First-principles data

| formula | symmetry | case | functional | remark | calculated bandgap [eV] | experiment |
|---|---|---|---|---|---|---|
| Al3BN4 | P3m1, trigonal | pressurized to 2 GPa | GW (G0W0@PBE) | - | 6.08 | - |
| InAlN2 | P3m1 | +0.5% uniaxial strain along [0001] | PBEsol+D3(BJ) | - | 0.87 | Al0.5In0.5N (alloy, wurtzite, P63mc): optical gap = 2.56 eV (film, sputtered on sapphire, degenerate n-type 10^20-10^21 cm-3, Burstein-Moss shifted) |
| Ba3ZrOsO7 | I4mm | on the lattice of Sr3ZrOsO7 | PBEsol | - | 0.00 | - |
| ordered NaAgSe0.25S0.25Te0.5 | I4mm, tetragonal | +1.2% (001) biaxial strain | HSE06@PBE | - | 0.94 | - |
| calcite-type MgCO3 | - | - | GW (G0W0@PBE) | - | 8.26 | - |
| NbWSe4 | C2/m, monoclinic | -1% (100) biaxial strain | GFN1-xTB (tight binding) | - | 0.00 | - |
| Sc3InN4 | P-43m | - | PBEsol0 | - | 3.88 | - |
| Cu4SiCO6 | C2, monoclinic | - | HSE03 | - | 2.72 | - |
| ordered In0.25Al0.5Ga0.25P0.75Sb0.25 | P1, triclinic | constrained to the InAl2GaAs3Sb lattice | HSE06 | - | 1.13 | - |
| Al4P3As | Cm | - | PBE0@PBE | - | 2.81 | - |
| LiAuRe2O8 | I-4, tetragonal | - | HSE06 | - | 2.30 | - |
| Al3P2As | C222, orthorhombic | +2.4% (001) biaxial strain | HSE06@PBE | - | 1.92 | - |
| ordered W0.5Mo0.5 | Cmme, orthorhombic | +1% (100) biaxial strain | PBEsol | - | 0.00 | - |
| ZrTi2VSi4 | Pmm2 | - | LDA | - | 0.00 | - |
| cristobalite-type BAsO4 | I-4, tetragonal | +3% (001) biaxial strain | GW (G0W0@PBE) | - | 7.10 | - |
| Cd2Bi2Te5 | P-3m1, trigonal | - | LDA (VWN) | - | 0.00 | - |
| Fe4Co3Ni | Cmmm | +0.75% uniaxial strain along [010] | PBEsol | - | 0.00 | - |
| Sb2STe2 | - | 2D sheet, +2.25% equibiaxial in-plane strain | HSE06@PBE | doubtful: the k-points may have missed a band edge, or a crossing of bands | 1.16 | - |
| ZnSiN2 | P3m1 | at 1.5 GPa | HSE06 | - | 1.89 | - |
| MoSTe | P6_3mc, hexagonal | - | HSEsol | - | 0.78 | - |
| BaSrZr2O6 | P4/mmm | +3% biaxial strain in the (001) plane | HSE06@PBE | - | 4.87 | - |
| LaAgO2 | P-6m2, hexagonal | -1.5% (0001) biaxial strain | PBEsol+D3 | - | 0.00 | - |
| YInAl2O6 | Cm, monoclinic | - | PBE | - | 3.10 | - |
| ZnO | F-43m | -4.5% biaxial strain in the (110) plane | WC | - | 0.59 | unstrained ZnO (zinc blende, F-43m): band gap = 3.27 eV |
| YScAl2O6 | P2_1/c, monoclinic | - | optB86b-vdW | - | 3.34 | - |
| H12CuSnN2O6 | P-1, triclinic | under biaxial strain of +3% in the (100) plane, other dimensions fixed | HSE06 | - | 4.04 | - |
| Sr3Hf2SnO9 | P-3m1, trigonal | - | PBE0@PBE | - | 6.80 | - |
| ordered ScAl0.5Ga0.5O3 | Cm, monoclinic | pressurized to 4 GPa | PBEsol | - | 2.95 | - |
| orthorhombic CuSe | - | - | SCAN | - | 0.00 | - |
| ordered NaTa0.5Nb0.5O3 | P4/mmm, tetragonal | - | WC | - | 1.69 | - |
| TlBiI4 | Cmmm | - | revPBE | - | 0.83 | - |
| zinc-blende MgS | - | - | GW (G0W0@PBE) | - | 5.13 | - |